crystal	symmetry	case	theory	ΔE_f [eV atom⁻¹]
tetragonal Ru2USi2	I4/mmm, #139	without spin polarization	r2SCAN	-0.70